First-principles data

glassy In2O3, In atom (bonded to 6 O; 3.53 Å from the defect) at an O vacancy (charge +2; the missing O was bonded to 3 In; nearest metals In at 2.2 Å, In at 2.4 Å, In at 2.6 Å, In at 3.0 Å and In at 3.4 Å)
functional: HSE06 on r2SCAN geometries
remark: such values missed their lab check, which had only other elements; a learned potential made the glass
indium-115 quadrupolar coupling C_Q: -185 MHz

one extra Sn atom in porous carbon-doped silicon oxide (SiCOH) with two methyl groups for each three Si, q = +1, ensemble mean over amorphous models, lowest-energy site in each
functional: r2SCAN
remark: the glass is a bond-switching model
net Bader charge of Sn: 0.83 e
total spin moment of the cell: 1 μ_B